DFT results

RbWSbO$_6$ [Ima2, orthorhombic] / r2SCAN meta-GGA / mean net atomic charge of Rb from Bader analysis 0.92 e / mean net atomic charge of W from Bader analysis 3.17 e / mean net atomic charge of Sb from Bader analysis 3.16 e / mean net atomic charge of O from Bader analysis -1.21 e
C32H32CuN2O10 [P-1] / r2SCAN+rVV10 / mean net atomic charge of N from Bader analysis -1.31 e / mean net atomic charge of H from Bader analysis 0.18 e / mean net atomic charge of Cu from Bader analysis 1.16 e / mean net atomic charge of C from Bader analysis 0.26 e / mean net atomic charge of O from Bader analysis -1.26 e
Ti4CoPd3 [P4/mmm] / r2SCAN meta-GGA / mean net atomic charge of Ti from Bader analysis 1.28 e / mean net atomic charge of Co from Bader analysis -1.35 e / mean net atomic charge of Pd from Bader analysis -1.25 e
BiAlO$_3$ [R$\bar{3}$, rhombohedral] / r2SCAN+rVV10 / mean net atomic charge of Bi from Bader analysis 1.79 e / mean net atomic charge of Al from Bader analysis 2.59 e / mean net atomic charge of O from Bader analysis -1.46 e